DFT results

1. La2Ti2SiO9 [C2/m], neutral O vacancy (site 1 of 7), 28-atom cell: PBEsol largest shift of a host atom 0.521 Å
2. NbPO₅ [P4/nmm], neutral Nb vacancy (VNb), calculated in a cell of 28 atoms: PBE largest shift of a host atom 0.255 Å
3. ZrHfSi₂O₈ [I4̄m2], neutral Li in an interstitial position (Liᵢ), calculated in a cell of 36 atoms: PBEsol largest shift of a host atom 0.121 Å
4. Ge5Si3 [Cm], neutral Ge interstitial, 32-atom cell: r²SCAN (remark: doubtful: the result may have an error that comes from the set-up or the analysis) largest shift of a host atom 2.225 Å
5. W [Im3̄m], neutral native W interstitial (Wᵢ), calculated in a cell of 32 atoms: PBEsol largest shift of a host atom 0.544 Å
6. Na₆SbBi [P6̄m2], neutral native Na interstitial (Naᵢ), calculated in a cell of 24 atoms: PBE largest shift of a host atom 1.435 Å
7. AlTi₆SiC₄ [P6̄m2], neutral H in an interstitial position (Hᵢ), calculated in a cell of 48 atoms: r²SCAN largest shift of a host atom 0.151 Å
8. theta-TaN [P6̄m2], neutral H in an interstitial position (Hᵢ), calculated in a cell of 36 atoms: PBEsol largest shift of a host atom 0.064 Å
9. SnSi₇C₈ [F4̄3m], neutral H in an interstitial position (Hᵢ), calculated in a cell of 32 atoms: LDA largest shift of a host atom 0.203 Å
10. rutile ZnF2 [P42/mnm], neutral F interstitial, 24-atom cell: r²SCAN largest shift of a host atom 0.914 Å
11. barium titanium oxide (BaTiO₃) [Pm], neutral native O interstitial (Oᵢ), calculated in a cell of 30 atoms: PBEsol largest shift of a host atom 0.688 Å
12. GeSi₃ [R3m], neutral F in an interstitial position (Fᵢ), calculated in a cell of 32 atoms: PBEsol largest shift of a host atom 0.311 Å
13. rock-salt HfN [Fm-3m], neutral N interstitial, 32-atom cell: PBEsol largest shift of a host atom 0.316 Å
14. Ge₃N₄ [I4̄3d], neutral F in an interstitial position (Fᵢ), calculated in a cell of 28 atoms: PBE largest shift of a host atom 0.241 Å
15. hafnium titanium silicide (HfTiSi₄) [P1̄], neutral O in an interstitial position (Oᵢ), calculated in a cell of 36 atoms: PBEsol largest shift of a host atom 0.272 Å
16. SnZn₂SiO₆ [R3], neutral native Si interstitial (Siᵢ), calculated in a cell of 40 atoms: PBE largest shift of a host atom 0.995 Å